DFT results

- PdNi2Sn4(001) surface (C2/m), 10.1 Å film: r2SCAN surface energy 1.03 J/m2
- Ba5TaN4F2 (Cm), S_N (4-fold site), 1 in 12: r2SCAN+rVV10+SOC (remark: doubtful: it includes the strain energy of another functional's geometry) substitution energy -0.50 eV
- GaAl2B2N5 (Imm2): sX-LDA theoretical smallest direct gap 3.849 eV
- HCoO2 (R-3m), V_H^{×}, 64-atom cell: HSE06 (remark: doubtful: the cell's symmetry or starting geometry may have kept it from a lower structure) theoretical widest gap near the Fermi level 2.421 eV, theoretical gap between filled and empty levels 1.285 eV, largest spin moment on one atom 0.325 μB
- ordered InTe0.5S0.5 (R3m), isolated sheet, 1 layer: rVV10 cleavage energy 0.34 J/m2
- Ba2CuAuO4 (P4/mmm), Cu_i^{×}, 32-atom cell: r2SCAN (remark: doubtful) density of states within about 0.4 eV of the Fermi level 0.368 states/eV per atom, net spin moment of the cell 1.807 μB
- Mg3Zn2Cd4Se9 (Cm): r2SCAN formation energy -1.01 eV/atom
- YScAu2Ga2, (11-20) film, about 9 Å thick, with Cu for the outermost Au: PBEsol mean distance to the nearest neighbour 2.613 Å, height between the outermost atoms 6.810 Å, distance from a replaced site to the nearest atom of the rest of the film 2.425 Å
- Ag5F3Br2 (C2/m), V_Ag^{×} (4-fold site), 30-atom cell, from the pure elements: HSE06 (remark: doubtful: it includes the strain energy of another functional's geometry) formation energy 1.42 eV
- YRu2CP(100) surface (Cmcm), 5.6 Å film: optB88-vdW (remark: doubtful: it includes the strain energy of another functional's geometry) surface energy 2.23 J/m2
- LaCoGeN(100) surface (P4/nmm), 9.6 Å film: PBEsol density of states within about 0.2 eV of the Fermi level 0.584 states/eV per atom
- Cu3SbSe4 (I-42m), Ag substituting for Cu (site 1 of 2), 1 in 12: MS-PBEl (remark: doubtful: it includes the strain energy of another functional's geometry) substitution energy 0.18 eV